crystal & method & band offset VBM(MgIn$_2$S$_4$) − VBM(GaAs) [eV] & band offset CBM(MgIn$_2$S$_4$) − CBM(GaAs) [eV] \\
\hline
spinel MgIn$_2$S$_4$(100)/cubic GaAs(100) heterojunction & r²SCAN+rVV10 with HSE06 band edges & -0.845 & 0.576 \\